DFT results

TaNbN₂ (100) surface (No. 44), film thickness 4.4 Å; WC; workfunction: 3.65 eV
TiNbMo2 (Imm2), (010) surface, 6.6 Å film; r2SCAN+rVV10; workfunction: 4.67 eV
fcc silver (111) surface, film thickness 18.7 Å; rev-vdW-DF2; workfunction: 4.69 eV; vs expt.: work function 4.6 eV (single crystal, (111) face, UPS secondary electron cutoff)
AuCuSn₂ (10-10) surface (No. 164), film thickness 3.7 Å; DFT (PBEsol); workfunction: 4.39 eV
C38-type manganese aluminum germanide (100) surface, film thickness 9.6 Å; DFT (LDA); workfunction: 4.59 eV
Ti₃MoCN (010) surface (No. 44), film thickness 4.2 Å; DFT (LDA); workfunction: 3.76 eV
CoCrS₂Br₂ (No. 25), ultrathin sheet, N = 2 layers; rev-vdW-DF2 (remark: doubtful); workfunction: 5.84 eV
cadmium selenide (001) surface (No. 225), film thickness 14.3 Å; DFT (PBE); workfunction: 5.05 eV